{"compound": "Hf2ZrTaS8", "space_group": "C2/m", "method": "r²SCAN+D3(BJ)", "cell length a [Å]": 11.75, "unit cell dimension b [Å]": 7.131, "unit-cell edge length c [Å]": 8.522}
{"compound": "SrRhBi", "space_group": "P21/m", "method": "DFT-r2SCAN", "cell length a [Å]": 5.733, "unit cell dimension b [Å]": 4.590, "unit-cell edge length c [Å]": 7.124, "density ρ [g/cc]": 7.339, "average distance from each atom to its closest neighbor [Å]": 2.794, "angle β between the conventional lattice vectors a and c [degrees]": 105.4}
{"compound": "CoTeS2", "space_group": "R-3m", "system": "phosphorus atom occupying a sulfur lattice site (P_{S}), 25% P", "method": "DFT-r2SCAN", "cell length a [Å]": 3.392, "unit-cell edge length c [Å]": 23.50, "mean distance between the dopant and its 3 nearest neighbours [Å]": 2.212, "ΔV_atom/V_atom [%]": 1.755}
{"compound": "D024 TiPt3", "space_group": "P63/mmc", "system": "V substituting for Ti (site 2 of 2), 1 in 8", "method": "DFT-r2SCAN", "cell length a [Å]": 5.548, "unit-cell edge length c [Å]": 9.033, "mean distance between the dopant and its 12 nearest neighbours [Å]": 2.774, "ΔV_atom/V_atom [%]": -0.162}
{"compound": "SnHfNb2S8", "space_group": "P2/m", "method": "r²SCAN+D3(BJ)", "cell length a [Å]": 6.252, "unit cell dimension b [Å]": 3.507, "unit-cell edge length c [Å]": 11.65}
{"compound": "Y3Sc2Al2N7", "space_group": "C2/m", "system": "arsenic atom occupying a nitrogen lattice site (As_{N}) (next to 3 Al and 3 Y), 1 in 21", "method": "DFT-PBEsol", "cell length a [Å]": 5.659, "unit cell dimension b [Å]": 3.269, "unit-cell edge length c [Å]": 18.49, "mean distance between the dopant and its 6 nearest neighbours [Å]": 2.584, "ΔV_atom/V_atom [%]": 4.107}
{"compound": "Ga7P4As3", "space_group": "Cm", "method": "DFT-r2SCAN", "cell length a [Å]": 6.795, "unit cell dimension b [Å]": 3.918, "unit-cell edge length c [Å]": 22.51}
{"compound": "BeCdGeO4", "space_group": "I-4", "system": "aluminum atom occupying a beryllium lattice site (Al_{Be}), 1 in 5", "method": "DFT-r2SCAN", "cell length a [Å]": 4.859, "unit-cell edge length c [Å]": 7.463, "mean distance between the dopant and its 4 nearest neighbours [Å]": 1.755, "ΔV_atom/V_atom [%]": 4.163}